compound, space group, case, functional, remark, result
4H-SiC, "P6_3mc, hexagonal", "complex of P incorporated on the Si sublattice and a C-on-Si antisite defect, Si(k) and Si(k) sites, total magnetization 1 μ_B (q = 0) and 0 μ_B (q = -1)", HSE, one charge is never the lowest (negative U); such energies were too low in their lab check, vertical photoionization energy (electron release from charge -1) 1.01 eV; vertical emission energy if radiative (hole capture at charge -1) 2.13 eV
cubic diamond (C), -, "W at a substitutional site, spin magnetic moments of 0 and 1 μB in charge states -2 and -3, respectively", r²SCAN, an unsure charge correction; one charge would lose its carrier to a band; such energies were too low in their lab check, vertical photoionization energy (electron release from charge -3) 0.07 eV; vertical emission energy if radiative (hole capture at charge -3) 4.29 eV
baddeleyite-type HfO2, -, "complex of Si incorporated on the Hf sublattice and Si incorporated on the Hf sublattice, spin magnetic moments of 0 and 1 μB in charge states 0 and -1, respectively", HISS, one charge is never the lowest (negative U); such values missed their lab check, vertical photoionization energy (electron release from charge -1) 3.76 eV
alpha-quartz SiO2, P3221, "N on O's site next to interstitial Li, net spin 1 μB at charge -1 and 0 μB at charge -2, in a metastable form at charge -1", HISS, one charge is never the lowest (negative U); the pair isn't bound at some charges; such values missed their lab check, vertical photoionization energy (electron release from charge -2) 3.62 eV; vertical emission energy if radiative (hole capture at charge -2) 5.35 eV
β-Si3N4, "P6_3/m, hexagonal", "complex of P incorporated on the Si sublattice and Ge incorporated on the Si sublattice, total magnetization (μB): 1 for q = 0, 0 for q = -1, metastable minimum for q = -1", r²SCAN, one charge is never the lowest (negative U); such energies were too low in their lab check, vertical photoionization energy (electron release from charge -1) 2.99 eV; vertical emission energy if radiative (hole capture at charge -1) 2.00 eV; vertical photoionization energy (hole release from charge 0) 4.95 eV
cubic In2O3, -, "Se incorporated on the O sublattice, spin magnetic moments of 0 and 1 μB in charge states +4 and +3, respectively", DD-r²SCAN, it has rearranged away from the named sites; one charge is never the lowest (negative U); such values missed their lab check, vertical photoionization energy (electron release from charge +3) 3.29 eV
AlN, -, "complex of a N vacancy defect and Be incorporated on the Al sublattice, spin magnetic moments of 0 and 1 μB in charge states 0 and -1, respectively", HSE, such energies were too low in their lab check, vertical photoionization energy (electron release from charge -1) 1.34 eV; vertical emission energy if radiative (hole capture at charge -1) 4.26 eV
HfZrO4, Pc, "Y on Zr's site next to a vacancy of O, on the O site with 1 Hf + 2 Zr neighbours at a mean 2.11 Å, net spin 1 μB at charge +2 and 0 μB at charge +1", r²SCAN, one charge would lose its carrier to a band; the host also self-traps holes; such energies were too low in their lab check, vertical photoionization energy (hole release from charge +2) 0.91 eV